First-principles data

Crystal & Symmetry & Theory & Result \\
\hline
Cl$_{8}$K$_{2}$Pb$_{3}$ & C2/m & HSE06 & theoretical least direct gap 4.45 eV; theoretical band gap with spin-orbit coupling 3.90 eV; theoretical least direct gap with spin-orbit coupling 4.00 eV \\
F$_{11}$Np$_{2}$U & Ibam & r²SCAN+U & spin polarisation of current 100 % \\
CuLa$_{2}$Pt$_{3}$Sn$_{4}$ & P$\bar{4}$m2 & r2SCAN & interband ε2 (0.5 eV) 44; interband ε2 (0.75 eV) 29; interband ε2 (1 eV) 21; interband ε2 (1.25 eV) 19; interband ε2 (1.5 eV) 15; interband ε2 (2 eV) 16 \\
CaF$_{5}$Ti & P2$_{1}$/c & r²SCAN+U & electrons per atom (filled shells, Ti 3d) 1.9; band centre from the valence band top (filled shells, Ti 3d) -3.67 eV; electrons per atom (filled shells, F 2p) 5.7; band centre from the valence band top (filled shells, F 2p) -5.71 eV \\
Ba$_{2}$Ge$_{4}$SnZn$_{3}$ & P$\bar{4}$m2 & r2SCAN & shear modulus 26.9 GPa; Young's modulus 69.6 GPa; Poisson ratio 0.29; density 6.29 g/cm³; hydrostatic bulk modulus 55.6 GPa; universal anisotropy index 2.1 \\
Cr$_{2}$CuFeO$_{7}$ & P1 & r²SCAN+U & nearest neighbours (Cr–O) 1.65 Å; nearest neighbours (Fe–O) 1.92 Å; nearest neighbours (Cu–O) 1.94 Å \\
NaP$_{2}$Pa & R$\bar{3}$m & HSE06 & theoretical band gap 1.93 eV \\
Mn2Fe3Zn & P4/mmm & r2SCAN & unscreened plasma energy of free electrons 3.29 eV; least unscreened plasma energy over polarisations 2.52 eV; lowest plasmon 12.48 eV; plasmonic quality −ε1/ε2 at 633 nm 0.27; sunlight absorbed by an opaque piece 37 %; daylight through a 10 nm film 20 % \\